First-principles data

1. theta-aluminum(III) oxide, point defect H_i, charge 0, spin 1/2, about Cs symmetry, nucleus: O with 3 Al at 1.76 to 1.83 Å, 2.46 Å from the atom with the most spin: PBEsol on HSE06 geometries (remark: this charge is never the stable one) isotropic ¹⁷O hyperfine coupling a -32.8 MHz, axial ¹⁷O hyperfine coupling b (A∥ = a + 2b) -7.09 MHz, quadrupole coupling eQVzz/h of ¹⁷O 3.37 MHz, net spin on the atom (in its Voronoi cell) 0.044 electrons
2. monoclinic HfO2 in P21/c, Si on Hf's site next to a vacancy of O, charge +1, spin 1/2, on the O site with 3 Hf at a mean 2.08 Å, about C1 symmetry, nucleus: O with 4 Hf at 2.11 to 2.30 Å, 2.11 Å from the atom with the most spin: HSE (remark: this charge is never the stable one) isotropic ¹⁷O hyperfine coupling a -12.0 MHz, axial ¹⁷O hyperfine coupling b (A∥ = a + 2b) -1.80 MHz, quadrupole coupling eQVzz/h of ¹⁷O -0.61 MHz, field-gradient asymmetry η 0.88, net spin on the atom (in its Voronoi cell) 0.013 electrons, net s spin on the atom (in its PAW sphere) 0.001 electrons
3. α-quartz silicon(IV) oxide in #154, F_O–V_O, charge 0, spin 1/2, about C1 symmetry, nucleus: O with 2 Si at 1.61 to 1.62 Å, 3.19 Å from the atom with the most spin: DD-PBE0 on HSE06 geometries isotropic ¹⁷O hyperfine coupling a -18.9 MHz, axial ¹⁷O hyperfine coupling b (A∥ = a + 2b) -2.18 MHz, quadrupole coupling eQVzz/h of ¹⁷O -5.57 MHz, net spin on the atom (in its Voronoi cell) 0.033 electrons
4. zincite (zinc monoxide), point defect Pt_Zn, charge +1, spin 1/2, about Cs symmetry, nucleus: O with 3 Zn at 1.93 to 2.03 Å and 1 Pt at 2.03 Å, 2.03 Å from the atom with the most spin, mean of 2 alike: DD-PBE0 on HSE06 geometries isotropic ¹⁷O hyperfine coupling a -5.71 MHz, axial ¹⁷O hyperfine coupling b (A∥ = a + 2b) -8.48 MHz, quadrupole coupling eQVzz/h of ¹⁷O -3.84 MHz, net spin on the atom (in its Voronoi cell) 0.045 electrons